formula; case; method; remark; result
gaseous [BeH2]2; -; PBE0-D3(BJ); -; "molecular dipole 0.00 D; highest occupied molecular orbital (HOMO) energy -8.77 eV; calculated H-L gap 6.33 eV; ZPE 83.9 kJ/mol; standard absolute molar entropy, 298 K 231 J/(mol K); harmonic frequency of the strongest IR band 1454 cm-1"
gaseous Pb(OiPr)2; -; PBE0-D3(BJ); -; "molecular dipole 2.70 D; highest occupied molecular orbital (HOMO) energy -7.11 eV; calculated H-L gap 5.07 eV; ZPE 510.5 kJ/mol; standard absolute molar entropy, 298 K 487 J/(mol K); harmonic frequency of the strongest IR band 1153 cm-1"
gaseous TaCl4(O2CH); -; PBE0-D3(BJ); -; "molecular dipole 1.73 D; highest occupied molecular orbital (HOMO) energy -9.09 eV; calculated H-L gap 5.48 eV; ZPE 77.9 kJ/mol; standard absolute molar entropy, 298 K 435 J/(mol K); harmonic frequency of the strongest IR band 374 cm-1"
gaseous AsO2; name: arsenic dioxide; ωB97M-V without VV10//ωB97X-D3(BJ); -; μ_tot 2.26 D
gaseous Se(SiH3)2; -; PBE0-D3(BJ); -; "molecular dipole 0.76 D; highest occupied molecular orbital (HOMO) energy -7.10 eV; calculated H-L gap 6.48 eV; ZPE 133.6 kJ/mol; standard absolute molar entropy, 298 K 339 J/(mol K); harmonic frequency of the strongest IR band 882 cm-1"
gaseous WFCl3; name: trichlorofluorotungsten; ωB97M-V without VV10//ωB97X-D3(BJ); -; μ_tot 0.31 D
gaseous Os(OH)4; name: tetrahydroxoosmium; ωB97M-V without VV10//ωB97X-D3(BJ); a ground state's spin is unsure; μ_tot 0.69 D
gaseous Si(tBu)Cl3; -; PBE0-D3(BJ); -; "molecular dipole 2.29 D; highest occupied molecular orbital (HOMO) energy -8.46 eV; calculated H-L gap 8.13 eV; ZPE 335.0 kJ/mol; standard absolute molar entropy, 298 K 422 J/(mol K); harmonic frequency of the strongest IR band 597 cm-1"
gaseous [Cu(NEt2)]2; -; PBE0-D3(BJ); -; "molecular dipole 0.09 D; highest occupied molecular orbital (HOMO) energy -5.05 eV; calculated H-L gap 3.85 eV; ZPE 727.9 kJ/mol; standard absolute molar entropy, 298 K 553 J/(mol K); harmonic frequency of the strongest IR band 2957 cm-1"
gaseous AlCl(NCO); name: chloro(isocyanato)aluminium; ωB97M-V without VV10//ωB97X-D3(BJ); -; μ_tot 2.01 D
an isolated pair of neutral Rb and Hf atoms; lowest electronic state found, positive if the Hf end is positive; scalar-relativistic r2SCAN; -; "net electric dipole at a pair distance of 2.4 Å -6.02 D; net electric dipole at a pair distance of 2.6 Å -6.58 D; net electric dipole at a pair distance of 2.8 Å -6.94 D; net electric dipole at a pair distance of 3 Å -7.29 D"
gaseous Zr(vinyl)Cl3; -; PBE0-D3(BJ); -; "molecular dipole 3.13 D; highest occupied molecular orbital (HOMO) energy -8.53 eV; calculated H-L gap 6.23 eV; ZPE 116.4 kJ/mol; standard absolute molar entropy, 298 K 410 J/(mol K); harmonic frequency of the strongest IR band 421 cm-1"
gaseous Zr(C6H8B)(C7H7) (C6H8B has SMILES CB1C=C[CH-]C=C1, C7H7 has SMILES C1=CC=C[CH-]C=C1); from the crystal with space group Pbca, 8 formula units per primitive cell; rev-vdW-DF2; -; "total dipole moment μ_tot 2.31 D; ⟨Zr–B⟩ 2.653 Å; ⟨Zr–C⟩ 2.425 Å"
gaseous Al(SiCl3)(CH3)2; -; ωB97X-D3(BJ); -; μ_tot 3.38 D
gaseous TaCl3; name: tantalum trichloride; ωB97M-V without VV10//ωB97X-D3(BJ); "a ground state's spin is unsure; spin-contaminated"; μ_tot 0.23 D
gaseous HfCl4(OMe2); name: tetrachloro(dimethyl ether)hafnium; ωB97M-V without VV10//ωB97X-D3(BJ); -; μ_tot 5.88 D